Calculated properties

r²SCAN predicts that the (010) facet of SrCa3Zn (Cm, monoclinic) (6.2 Å thick film) has a mean distance to the nearest neighbour of 3.146 Å, a distance between the film's outermost nuclei of 5.010 Å and a shortest distance between two atoms of 2.494 Å.
r²SCAN gives the (11-20) facet of Sc4Pt2AgZn (R-3m, rhombohedral) (4.7 Å thick film) a density of states within about 0.2 eV of the Fermi level of 0.851 states/eV per atom.
PBEsol gives a neutral iron antisite on the aluminum site (Fe_Al) (14-fold site) in NdFe4Al8 (I4/mmm, tetragonal) (periodic cell with 26 atoms) a density of states within about 0.4 eV of the Fermi level of 1.050 states/eV per atom, a spin polarisation near the Fermi level of 18.19 %, a net spin moment of the cell of 19.8 μB and a largest spin moment on one atom of 2.867 μB.
mBEEF gives the (010) facet of Cu2SnS3 (Fdd2, orthorhombic) (17.1 Å thick film) (remark: doubtful: it includes the strain energy of another functional's geometry) a surface energy of 0.40 J/m².
r²SCAN gives Mg9In2Sn (P4/mmm) a density of states within about 0.4 eV of the Fermi level of 0.377 states/eV per atom.
HSE06 gives the (10-10) surface of CaCd2 (P63/mmc) (10.3 Å film) (remark: doubtful: it includes the strain energy of another functional's geometry) a surface energy of 0.70 J/m².
TASK predicts that IrIn2O6 (Pnnm, orthorhombic) has a density of states within about 0.4 eV of the Fermi level of 0.541 states/eV per atom.
PBEsol predicts that the (110) facet of BaMgGe (P2_13, cubic) (5.1 Å thick film) has an ionization energy of 2.59 eV.
HSE12s gives a neutral missing rhodium atom (V_Rh) in Rh2Cu (P-3m1, trigonal) (periodic cell with 27 atoms) a density of states within about 0.4 eV of the Fermi level of 0.717 states/eV per atom.
OFR2 predicts that the (010) facet of RbNa2Bi (Pmmn, orthorhombic) (10.8 Å thick film) has an ionization energy of 2.76 eV.
mBEEF predicts that a neutral missing selenium atom (V_Se) in CsAuCdSe2 (C2/m, monoclinic) (30-atom simulation cell, with respect to the elemental phases) (remark: doubtful: it includes the strain energy of another functional's geometry) has a formation energy of 1.75 eV.
r²SCAN gives the (11-20) facet of ordered Cd0.75Zn0.25S0.75Te0.25 (R3m, rhombohedral) (12.4 Å thick film) an electron affinity of 4.52 eV.
rev-vdW-DF2 gives zirconium at the calcium position (Zr_Ca) in BaCaZnIn (F-43m, cubic) (1 out of 8) (remark: doubtful: it includes the strain energy of another functional's geometry) a substitution energy of 1.37 eV.
r²SCAN gives a (100) film of CaMgSb2 (about 9 Å thick ({100} on the underlying tetragonal axes)) an ionization energy of 3.76 eV.
BLYP gives the (110) facet of MgMnAu2 (P4/mmm, tetragonal) (9.1 Å thick film) a density of states within about 0.2 eV of the Fermi level of 0.516 states/eV per atom, a spin polarisation near the Fermi level of -31.91 % and a largest spin moment on one atom of 4.064 μB.
PBEsol predicts that TaW2Mo4 (Cm, monoclinic) has a formation energy of -0.08 eV per atom.
PBEsol gives NaRuF6 (C2) a largest spin moment on one atom of 2.087 μB.
HSE06 gives the (101) facet of Mg2Y3Sc (P4/mmm, tetragonal) (10.4 Å thick film) a density of states within about 0.2 eV of the Fermi level of 1.085 states/eV per atom.
PBEsol predicts that a (110)-oriented slab of Zr4NS (approximately 8 Å in thickness, {100}-oriented with respect to the parent tetragonal axes) has a work function of 3.15 eV.
PBEsol predicts that the (100) surface of Ba2AgSbO6 (I4/m) (5.6 Å film) has an electron affinity of 5.09 eV.
HSE06 predicts that silicon at the carbon position (Si_C) in Ti3PtC2 (P6_3/mmc, hexagonal) (1 out of 16) has a density of states within about 0.4 eV of the Fermi level of 0.393 states/eV per atom.
r²SCAN predicts that a neutral hydrogen interstitial (H_i) in IrRh4Al5 (P4/mmm, tetragonal) (periodic cell with 40 atoms) has a density of states within about 0.4 eV of the Fermi level of 0.329 states/eV per atom.
LDA predicts that a neutral missing hydrogen atom (V_H) in NaAlH4 (I4_1/a, tetragonal) (periodic cell with 60 atoms) has a net spin moment of the cell of 1 μB and a largest spin moment on one atom of 0.152 μB.
HISS gives the (100) facet of ordered Mg0.4Hg0.2Zn0.4Te (Imm2, orthorhombic) (4.4 Å thick film) a computed band gap of 3.28 eV.
PET-OMAD-S (machine-learned potential) predicts that HfZr3NbN5 (I4mm, tetragonal) has an elastic constant C44 of 105.7 GPa, a Poisson's ratio (Hill average) of 0.268, a longitudinal speed of sound in a polycrystal of 7.065 km/s, a transverse speed of sound in a polycrystal of 3.975 km/s and an elastic Debye temperature of 584.3 K.
r²SCAN gives bromine at the iodine position (Br_I) (3-fold site) in Zr6CI12 (R-3, rhombohedral) (1 out of 24) a substitution energy of -0.57 eV.
HSE06 predicts that the (010) facet of CsVCl6 (C2/m, monoclinic) (10.3 Å thick film) has an ionization energy of 7.97 eV.
PBEsol predicts that Mn2Ag2AlS6 (C2/m, monoclinic) has a shortest distance between two atoms of 2.281 Å.
r²SCAN gives the (10-11) facet of HfCo6Si6 (P6/mmm, hexagonal) (3.7 Å thick film) a surface energy of 2.10 J/m².
r²SCAN gives silicon at the arsenic position (Si_As) in NaCl-type InAs (1 out of 16) a substitution energy of 1.32 eV.
HSE12s predicts that tin at the arsenic position (Sn_As) (5-fold site) in ordered BaAg2Sb0.5As1.5 (C222, orthorhombic) (1 out of 9) has a density of states within about 0.4 eV of the Fermi level of 0.292 states/eV per atom.
r²SCAN predicts that the (001) surface of Sr3GeO (Pnma) (14.1 Å film) has an ionization energy of 1.81 eV.